product complex for the gas-phase abstraction reaction ZrF4 + SiCl3 → ZrF3 + SiCl3F, multiplicity = 2 / ωB97X-D3(BJ) / ΔS(298 K, 1 bar) relative to separated reactants: -159.1 J/(mol K) / Zr-Cl distance (shortest additional bond between the two reactants): 2.54 Å / Zr-Cl Mayer bond order (shortest additional bond between the two reactants): 0.61 / Zr-Cl distance (longest additional bond between the two reactants): 2.79 Å / Zr-Cl Mayer bond order (longest additional bond between the two reactants): 0.31 / net Hirshfeld charge on the first reactant moiety: -0.24 e
bare (100) face of diamond, reconstructed 2×1 with symmetric dimers, C atom (in C5H7O2; bonded to 2 O and 2 C) of reacted acetylacetone (enol) (split into C5H7O2 (on C) and H (on C)), surface coverage 0.99 nm⁻² / HSE06 ΔSCF on r²SCAN+rVV10 geometries (remark: not checked against measurements; other products may be lower) / C 1s binding energy shift vs. gas-phase acetylacetone (reference C bonded to O and 2 C, bond lengths to non-H atoms 1.25, 1.43 and 1.50 Å): 0.21 eV
amorphous Ga-Zn oxide (Ga:Zn = 1:1), O atom (neighbours Ga at 1.86 Å (which has 4 O), Ga at 1.98 Å (5 O), Zn at 2.01 Å (4 O), Zn at 2.18 Å (5 O); 3.94 Å from the defect) at interstitial H (charge -1; as H on metal; nearest metals Zn at 1.6 Å, Zn at 1.7 Å, Ga at 3.2 Å, Ga at 3.2 Å and Ga at 3.5 Å) / r²SCAN ΔSCF (remark: not checked against measurements; a learned potential made the glass; usually not the lowest form at this charge; includes a lasting rearrangement of the glass; without the cell's charged background, about 0.2 eV higher per unit of positive charge) / core-electron binding energy shift ΔCEBE of O 1s from the O mean in the defect-free film: -0.04 eV
gaseous GaC8H20NO, the monomer of Ga2(C6H14NO)2(Me)4 (C6H14NO has SMILES CC(C)N([O-])C(C)C), from the crystal with space group P-1, 1 formula unit per primitive cell, hypothetical packing copied from the Al analogue / rev-vdW-DF2 / electric dipole moment: 0.75 D / lowest vibrational frequency in the harmonic approximation: 31 cm^-1
amorphous GeS2 network, reaction Ge-S + NH3 → Ge-NH2 + H-S of one molecule with one Ge-S bond, attack on Ge bonded to 4 S, cleaving one typical 2.23 Å bond to S that bridges 2 Ge at 109° / PBE0-D3(BJ) on r²SCAN+rVV10 geometries (remark: the same calculation in r2SCAN+rVV10 missed its lab check on reaction energies; a learned potential made the glass; other bonds change too) / energy change on reaction, starting from the free gas and the gas-free glass (negative when favoured): 0.52 eV
a-GaZnO (Ga:Zn = 5:1), Ga atom (with a share of the trapped electrons; neighbours O at 1.91, 2.09, 2.18 and 2.27 Å; nearest metal Zn at 2.58 Å; 1.52 Å from the defect) at an O vacancy with one H 2.4 Å away (charge -1; as H on metal; the missing O was bonded to 2 Ga and 1 Zn; the metals nearest to the vacant site are Ga at 1.5 Å, Zn at 1.7 Å, Ga at 2.1 Å, Ga at 2.6 Å and Ga at 2.9 Å) / DFT-r2SCAN (remark: a learned potential made the glass; metals trap two of the electrons) / number of s electrons gained within the atom's sphere on introducing the defect: 0.17
a-SiO2 with one OH per six Si and one extra Co atom, q = 0, mean over supercells / PBEsol on r²SCAN geometries (remark: not checked against measurements; the glass is a bond-switching model; a saddle is unconfirmed; a lower path may be missing) / migration barrier over 10 Å from the lowest-energy site: 1.98 eV
ZnTe (space group F-43m) doped with N to 1.1×10²¹ cm⁻³ (6.25% substitution of Te), ordered neutral dopants, r2SCAN+rVV10 lattice parameters of the pristine host, spin-orbit coupling neglected / DFT-r2SCAN (remark: not checked against measurements) / impurity scattering potential for holes (rms matrix element times cell volume) at q = 0.73 Å⁻¹ and 0.23 eV from the valence band edge: 75 eV Å³